First-principles data

crystal & system & method & remark & result \\
\hline
Ga$_2$O$_3$ in the amorphous state & Ga atom (bonded to 4 O at 1.83 to 1.89 Å) (the higher in coupling of 2 such), quenched structure 3, no defects & DFT-r2SCAN & such values missed their lab check; a learned potential made the glass & gallium-71 quadrupolar coupling C_Q -11.8 MHz; EFG tensor asymmetry 0.89 \\
Ru(0001) with one hcp-bound O atom per four top-layer Ru atoms (2×2 periodicity) & surface Ru atom (bonded to O and 9 Ru, and to Cl of the adsorbate; 1.1 Å below the adsorbate-free surface's top heavy atom) beside reacted SiMe2Cl2 (split into C2H6ClSi (on O and Ru) and Cl (on Ru)), coverage 0.99 × 10¹⁴ cm⁻² & r2SCAN ΔSCF on r2SCAN+rVV10 geometries & its lab check passed, but had no case like this; other products may be lower & BE(Ru 3d5/2) relative to the Fermi edge with single-line experimental calibration 280.09 eV; Ru 3d5/2 BE shift from the substrate signal 0.10 eV; Ru 3d5/2 initial-state shift vs. the substrate line 0.18 eV; final-state (screening) contribution to the Ru 3d5/2 binding energy shift from the substrate line -0.08 eV \\